With PBEsol, we obtain for a nanosheet of ZrHfS4 in C2/m (2 monolayers) an electron affinity (EA) of 5.6 eV.